Computed values

## ζ-C3V4
r2SCAN results
crystal density: 5.86 g cm⁻³
atomisation energy per atom: 6.51 eV per atom
electronic DOS g(EF): 0.422 per eV per atom